First-principles data

r2SCAN+rVV10 predicts that rhombohedral RbHoO2(0001)/orthorhombic GeSe(100) has a work of separation of 0.270 J/m², a shortest distance across of 3.63 Å and an interface dipole of -2.44 eV.

r2SCAN+rVV10 predicts that cubic CsPbF3(100)/cubic Si(100), fit 2 has a work of separation of 0.587 J/m², a shortest distance across of 1.68 Å and an interface dipole of -2.40 eV.

r2SCAN+rVV10 gives tetragonal WO3(001)/monoclinic BiVO4(010) a work of separation of 0.450 J/m², a shortest distance across of 2.57 Å and an interface dipole of -0.764 eV.

r2SCAN+rVV10 gives tetragonal AgInSe2(110)/orthorhombic GeSe(100) a work of separation of 0.311 J/m², a shortest distance across of 2.84 Å and an interface dipole of 0.442 eV.